According to r2SCAN+U, MgNiO2 in I41/amd has a compression modulus of 189 GPa. According to r2SCAN+rVV10, EuHI in P4/nmm has an average Bader volume per Eu atom of 20.6 Å³, an average Bader volume per H atom of 10.0 Å³ and an average Bader volume per I atom of 43.1 Å³. According to DFT (r2SCAN), SrCaIrO6 in P-31c has a DOS at EF of 0.52 per eV per atom. At the DFT (r2SCAN) level, brannerite CdV2O6 shows a m* of holes at 12° from the a-axis of 0.90 mₑ, a hole effective mass at 12° from the normal to the ab plane of 1.1 mₑ and a hole effective mass along b of 4.2 mₑ. According to DFT (r2SCAN), CaRh2SiP in I4mm has an optical absorption per unit volume of a small spherical particle in water between 400 and 700 nm of 19 μm²/μm³ and an optical absorption per unit volume of a small spherical particle in water between 700 and 1350 nm of 5.9 μm²/μm³. At the DFT (r2SCAN) level, Y4Co3Ni in Pmm2 shows a formation enthalpy of -0.14 eV per atom. At the r2SCAN+rVV10 level, AgPoBr4 in Cccm shows an unscreened Drude plasma energy of 4.16 eV, a lowest of the three principal unscreened plasma energies of 0.24 eV, a lowest plasmon excitation energy of 3.23 eV, a spectral width of the transmission window above the plasmon of 0.00 eV, a quasi-static Q_LSPR (−ε1/ε2) at 633 nm of 0.23 and a solar absorptance αs (opaque) of 50 %. At the DFT (r2SCAN) level, NiB in Cmcm shows a perceptual lightness L* of 77, an a* of -2, a colour coordinate b* of 1 and a CIELAB chroma of 2. According to DFT (r2SCAN), LaNi2Zn10 in Fmmm has an interband imaginary permittivity ε″ at 0.5 eV of 138, an interband imaginary permittivity ε″ at 0.75 eV of 64, an interband imaginary permittivity ε″ at 1 eV of 40, an interband imaginary permittivity ε″ at 1.25 eV of 28, an interband imaginary permittivity ε″ at 1.5 eV of 25 and an interband imaginary permittivity ε″ at 2 eV of 24. At the DFT (r2SCAN) level, Ta4GaGeC2 in P-6m2 shows a gallium electric field gradient (Vzz) of -12.8 ×10²¹ V/m², an asymmetry parameter of the electric field gradient at Ga of 0.00, an unsigned quadrupole coupling constant (QCC) of Ga of 53.1 MHz, a highest pure quadrupole resonance frequency of gallium of 26.5 MHz, a germanium electric field gradient (Vzz) of -11.6 ×10²¹ V/m² and an asymmetry parameter of the electric field gradient at Ge of 0.00. According to r2SCAN+rVV10 shifted to the HSE06 gap, Tl2CS3 in C2/c has a calculated energy difference ΔE (absorption onset minus band gap) of 0.28 eV, a direct absorption onset at α = 10 μm⁻¹ of 2.50 eV, a direct absorption coefficient at 589 nm of 0.00 per μm and an ideal solar cell efficiency η (thickness L = 0.5 μm, direct absorption) of 12.1 %. According to DFT (r2SCAN), HoAl3 in R-3m has a DOS at EF of 0.27 per eV per atom. At the DFT (r2SCAN) level, CaPdGa in Pbcm shows an unscreened Drude plasma energy of 3.71 eV, a lowest of the three principal unscreened plasma energies of 2.24 eV, a lowest plasmon excitation energy of 11.70 eV, a quasi-static Q_LSPR (−ε1/ε2) at 633 nm of 0.51, a solar absorptance αs (opaque) of 38 % and a luminous transmittance T_lum for a 10 nm thin film of 30 %. According to DFT (r2SCAN), Y12MgFe6 in Im-3 has a slope of ln(magnetic moment) vs. ln(volume) of 1.00 and a K of 48.7 GPa. According to DFT (r2SCAN), La3CoPt in P21/c has a volume of 26.3 A^3/atom. At the DFT (r2SCAN) level, PtZn6Ga12 in R-3 shows a n(Pt 5d) per atom summed over filled states of 9.0, a centroid of the occupied Pt 5d PDOS (EF = 0) of -3.63 eV, a n(Zn 3d) per atom summed over filled states of 9.9, a centroid of the occupied Zn 3d PDOS (EF = 0) of -7.85 eV, a n(Ga 4s) per atom summed over filled states of 1.2 and a centroid of the occupied Ga 4s PDOS (EF = 0) of -6.25 eV.